According to a learned potential, in random cells that it relaxed and DFT didn't, Nb3Co3Ni17P6 [R3m] (pair: Co Ni) has a MLFF-predicted energy of ordering for MLFF-relaxed structures not relaxed in DFT of 15 meV per atom.
At the a learned potential, in random cells that it relaxed and DFT didn't level, Tc4RuB2 [C2/c] (pair: Ru Tc) shows a MLFF-predicted energy of ordering for MLFF-relaxed structures not relaxed in DFT of -2 meV per atom.
According to a learned potential, in random cells that it relaxed and DFT didn't, ZnAl [P4/nmm] has a MLFF-predicted energy of ordering for MLFF-relaxed structures not relaxed in DFT of 11 meV per atom.
At the a learned potential, in random cells that it relaxed and DFT didn't level, La5DyAl2 [Amm2] (pair: Dy La) shows a MLFF-predicted energy of ordering for MLFF-relaxed structures not relaxed in DFT of 1 meV per atom.